crystal  space group  system  method  result  measured
hexagonal NaPd3Cd4Tl  P6/mmm, no. 191  element: Na  a learned potential, harmonic, on a structure that the potential relaxed and DFT didn't  lowest zone-center optical phonon frequency (MLIP, imaginary shown as negative) 33 cm^-1; ω_max(Γ) (MLIP, no LO-TO splitting) 237 cm^-1; lowest phonon frequency at cell-doubling wavevectors from a machine-learning potential (negative if imaginary) 8 cm^-1; most negative phonon frequency (MLIP, 0 if no imaginary modes) 0 cm^-1; highest phonon frequency from a machine-learned interatomic potential 237 cm^-1; MLIP-predicted mean phonon wavenumber 106 cm^-1  -
monoclinic CuGe2AsTe  P21/c, no. 14  -  r²SCAN+rVV10  formation energy from the elements -0.02 eV atom⁻¹  -
trigonal MgAl2B2  P-3m1, no. 164  spin-orbit: if heavy  r²SCAN with the coupling to phonons  Sommerfeld coefficient γ (r2SCAN, SOC-corrected where applicable) 8.23 mJ/(mol K²)  -
LiSr2InB4O10  P21/c  -  r2SCAN meta-GGA  crystal density 4.07 g cm⁻³; decomposition energy ΔE_d (compound minus competing phases) 5 meV atom⁻¹; E_coh 6.10 eV atom⁻¹  -
hexagonal Li8O(O2)3  P-6m2, no. 187  -  r2SCAN meta-GGA  crystal density 2.32 g cm⁻³; E_coh 3.73 eV atom⁻¹  -
orthorhombic SrCu2O4  Fmmm, no. 69  temperature: 300  Boltzmann equation in PET-MAD, on a structure that the potential relaxed and DFT didn't  mean lattice thermal conductivity κ_L at room temperature (BTE, machine learning potential) 13.95 W/m-K; lattice thermal conductivity along the most conductive direction at room temperature from the Boltzmann transport equation with a machine-learned potential 32.34 W/m-K; smallest principal value of the MLIP-based BTE lattice thermal conductivity tensor at room temperature 4.62 W/m-K; ratio of largest to smallest principal lattice thermal conductivity at room temperature from the phonon Boltzmann equation with a machine-learnt potential 7.00; mean lattice contribution to the thermal conductivity at room temperature with all elements monoisotopic (Boltzmann equation, machine-learnt potential) 14.14 W/m-K; average phonon broadening relative to mode frequency at room temperature from the BTE with a machine-learning force field 1.80 %  -
cubic Zr3Nb3C  Fd-3m, no. 227  spin-orbit: if heavy  anisotropic Eliashberg theory in r²SCAN  superconducting transition temperature from anisotropic Eliashberg theory in r2SCAN, including any correction for spin-orbit coupling 15.7 K  -
monoclinic LaTaO4  P2/c, no. 13  -  r2SCAN meta-GGA  crystal density 7.69 g cm⁻³; decomposition energy ΔE_d (compound minus competing phases) 6 meV atom⁻¹; E_coh 7.39 eV atom⁻¹  -
rhombohedral Ge4Te3S  R-3m, no. 166  -  r²SCAN+rVV10  crystal density 5.43 g cm⁻³; E_coh 3.45 eV atom⁻¹  -
orthorhombic Li6Cu2ZnGe3  Imm2, no. 44  -  r²SCAN+rVV10  net magnetization 0.00 μB per atom  -
tetragonal MgAl2GeAs4  I-4, no. 82  -  r²SCANh  volume per atom 23.6 Å³/atom  -
beta-PtO2  -  -  HSE06 hybrid DFT  HSE06 Raman shift of the most intense line 207 cm^-1; HSE06-calculated scattering efficiency S of the strongest Raman band above 50 cm⁻¹ 1674.8 10⁻⁹ per cm and steradian; sum of HSE06 scattering efficiencies of all Raman peaks above 50 cm⁻¹ excluding longitudinal optical phonons 2448.9 10⁻⁹ per cm and steradian; strongest-peak-to-total Raman area ratio A_peak/A_total (HSE06) 68 %; highest Γ-point phonon frequency without LO–TO splitting (HSE06) 781 cm^-1  PtO2 (α, P-3m1): highest zone-centre phonon = 560 cm⁻¹ (Eg, highest of Raman-active modes only, Raman scattering)
trigonal PtCr2Se6  P-31m, no. 162  -  r²SCAN+rVV10  net magnetization 0.54 μB per atom  -
monoclinic In4Se3S2(20-3) surface  C2/m, no. 12  -  r²SCAN+rVV10  work function 4.78 eV  -
monoclinic CuGeSiAsTe  P21/c, no. 14  -  r2SCAN meta-GGA  volume per atom 24.3 Å³/atom  -
rhombohedral Cu4AgCd2  R-3, no. 148  -  a learned potential, quasi-harmonic to first order, on a structure that the potential relaxed and DFT didn't  direction-averaged linear CTE at room temperature (MLIP) 19.0 ppm/°C; average Grüneisen parameter at room temperature from a machine-learning potential 2.20; constant-volume temperature derivative of pressure at room temperature from a machine-learned force field 5.88 MPa/K; a-axis CTE at room temperature (MLIP) 19.6 ppm/°C; linear thermal expansion coefficient along the b axis at room temperature from a machine-learned potential 19.6 ppm/°C; linear thermal expansion coefficient α_c at room temperature calculated with a machine learning interatomic potential 17.6 ppm/°C  -